{"formula": "AlV3Hf2", "sg": "R-3m", "xc": "DFT (r2SCAN)", "states at the Fermi level [per eV per atom]": 1.00}